Q: What does r2SCAN+rVV10 give for interstitial Cd in Cd2ZnSe2S [Cmc21] (remark: with one Zn atom pushed out of its site)?
A: The relaxation volume of one Cd interstitial is 27.3 Å^3.

Q: What does r²SCAN give for interstitial Cd (Cdᵢ) in Pb₂ZrTiO₆ [#99]?
A: The relaxation volume of one Cd interstitial is 18.6 Å^3 and the Δμ_tot of the cell upon incorporation of a single Cd atom is 1.82 μB.